rhombohedral Tm$_3$Rh$_4$Cd (R$\bar{3}$m), (11$\bar{2}$0) surface plane by DFT-r2SCAN → E$_{vac}$ − E$_F$ 3.9 eV
cubic Mn$_3$Sn (Fm$\bar{3}$m), (331) surface plane by DFT-r2SCAN → E$_{vac}$ − E$_F$ 4.1 eV